Q: What does B3LYP-D4/C-PCM with no outer waters give for the aqueous [MoO3(C6H5O)(OH)]²⁻ ion (trigonal bipyramidal, singlet, ligand bound by 1 phenolic O; ligand, in any protonation state: phenolate)?
A: The bond length from Mo to the ligand's phenolic O is 2.114 Å, the bond distance between molybdenum and the oxo oxygen is 1.761 Å and the bond distance between molybdenum and the hydroxyl oxygen is 2.021 Å.